formula & system & functional & remark & SAM packing density with the lowest energy per adsorbate (2.33 vs 3.11 vs 4.66) [molecules/nm²] \\
\hline
bare rutile SnO2(110) & ordered monolayer of the phosphonic acid C11H25O3P (R-PO(OH)2 → RPO3H* + H*, R = undecyl, H* on a surface anion) & r2SCAN+rVV10 on rev-vdW-DF2 geometries & this kind of calculation missed its lab check; sensitive to the slab's thickness; at one density or more, not every molecule is bonded to the surface; at one density or more, a proton has passed between the heads, so the equation gives their average form; at one density or more, protons moved, so the layer isn't quite the equation's product & 2.33 \\